PET-OMat-S+D3(BJ) (machine-learned potential) predicts that Janus SSeSn (#156) has an elastic stiffness constant C44 of 9.40 GPa.
LDA gives a nanosheet of GaSbSe3 an average electron effective mass of 0.30 m_e.
PBE+U predicts that ordered Eu2Ge0.5Si0.5S4 (#26) has a largest local magnetic moment (spin contribution) of 6.740 μB.
r²SCAN gives Pb3S2Se (P-3m1) an elastic stiffness constant C33 of 84.39 GPa, an elastic stiffness constant C44 of 48.49 GPa, a Poisson's ratio (Voigt–Reuss–Hill average) of 0.265, a longitudinal wave speed c_L in a polycrystal of 3.613 km s⁻¹, a transverse elastic wave velocity in the polycrystal of 2.042 km s⁻¹ and an elastic-constant Debye temperature T_D of 224.5 K.
GGA-PBE predicts that hexagonal NV2 has a cell volume per atom of 11 A^3/atom.
GGA-PBEsol predicts that TaNbO4 (Cmmm) has a N(E) within ~0.2 eV of E_F of 0.471 states/eV per atom.
GGA-PBEsol predicts that CNV2 (#164) (under uniaxial strain of -2% in the [0001] direction) has a N(E) within ~0.2 eV of E_F of 0.776 states/eV per atom, a spin polarization ratio near the Fermi energy of -6.69 %, a largest local magnetic moment (spin contribution) of 0.430 μB, an E_strain of 7.349 meV/atom and an applied uniaxial stress (σ > 0 for tension) of -13.28 GPa.
r²SCAN predicts that Co3Cu3V2 (#12) (remark: doubtful: it includes the strain energy of another functional's geometry) has a ΔH_f of 0.1 eV per atom.
GGA-PBE gives CoMgO2 (#160) (remark: not the ground state) a cell volume per atom of 12 A^3/atom.
PET-OMat-S (machine-learned potential) predicts that InBGe (P63/mmc) has a ΔH_f of 0.4 eV per atom.
WC predicts that C2SiTi (#186) (-1% biaxial strain parallel to (0001)) has a theoretical minimum vertical band gap of 0.862 eV.
LDA predicts that a nanosheet of GaS (constrained to the GaSe lattice) (remark: doubtful) has a hole effective mass m_h* harmonically averaged over directions of 1.816 m_e.